Simulation summary

1. AlGaIn2S6 [P-6m2, No. 187], at 1 GPa: GGA-PBE hole mass (harmonic mean over directions) 0.816 m_e
2. natrite (sodium carbonate), +1% uniaxial strain along [001]: GGA-PBEsol (remark: doubtful) hole mass (harmonic mean over directions) 2.920 m_e